Au₅Ba₂Ge₂ (P4/mmm)
functional: r²SCAN
V_zz(Ge): 1.28 ×10²¹ V/m²
magnitude of the Ge quadrupole coupling constant: 6.04 MHz
highest pure quadrupole resonance frequency of germanium: 1.01 MHz